Computed values

GaAs, complex formed by a gallium vacancy defect and nitrogen incorporated on the arsenic sublattice (v_Ga–N_As), charge -1, spin 1, about Cs symmetry, nucleus: As with 4 Ga at 2.45 to 2.47 Å, 4.06 Å from the atom with the most spin, mean of 2 alike / DD-PBE0 on HSE06 geometries (remark: the isotropic part lacks core polarization) / isotropic ⁷⁵As hyperfine coupling a: 5.98 MHz / axial ⁷⁵As hyperfine coupling b (A∥ = a + 2b): 7.99 MHz